{"compound": "bare InP(110)", "system": "etch step SF4(g) → 2 F (each on 1 In) + SF2 (on 1 P) (SF4 breaking its S-F bond), 1.47 nm² cell", "method": "ωB97M-V//r²SCAN+rVV10", "remark": "not checked against measurements; the saddle may be that of another motion", "activation energy from the initial state [eV]": 0.16, "TS energy relative to separated reactants [eV]": -0.41, "transition-state energy relative to the final state, ETS − EFS [eV]": 1.04}